the Sr-Pd-Al compound Sr2Pd7Al12 (P-6) was studied in DFT-r2SCAN, where its DOS at the Fermi level equals 0.36 per eV per atom.
the calcium magnesium germanide CaMg3Ge2 (C2/m) was studied in DFT-r2SCAN, where its average net Bader charge per Ca atom equals 1.41 e, its average net Bader charge per Mg atom equals 1.39 e and its average net Bader charge per Ge atom equals -2.72 e.
Within DFT-r2SCAN, the copper scandium sulfide CuSc6S4 (Cmcm) is found to have a Vzz at the Cu nucleus of -3.19 ×10²¹ V/m², an asymmetry parameter η of the Cu EFG tensor of 0.07, a magnitude of the Cu quadrupole coupling constant of 17.0 MHz and a highest Cu NQR frequency of 8.50 MHz.
Within DFT-r2SCAN, Ca4N2Te (Cmcm) is found to have a first-neighbor distance r(Ca–N) of 2.38 Å and a first-neighbor distance r(Ca–Te) of 3.03 Å.
MnSc2CrO6 (P21/c) was studied in r2SCAN+U, where its first-neighbor distance r(Mn–O) equals 1.91 Å, its first-neighbor distance r(Cr–O) equals 1.97 Å and its first-neighbor distance r(Sc–O) equals 2.03 Å.
Within r2SCAN+rVV10 shifted to the HSE06 gap, GaSb (R-3m) is found to have an ordinary refractive index at 589 nm of 4.88 and a nc(589 nm) of 4.45. In the lab, GaSb (F-43m) shows a refractive index of 3.8 (at 10600 nm, 298 K) and a refractive index of 3.9.
Within r2SCAN+rVV10, the In-Bi compound In4Bi (C2/m) is found to have a bulk modulus K of 42 GPa.
SrAg2GeSe2S2 (C2) was studied in DFT-r2SCAN, where its elastic tensor component C11 equals 75.0 GPa, its elastic tensor component C12 equals 35.9 GPa, its elastic tensor component C13 equals 37.6 GPa, its elastic tensor component C22 equals 48.8 GPa, its elastic tensor component C23 equals 35.6 GPa and its elastic tensor component C33 equals 73.8 GPa.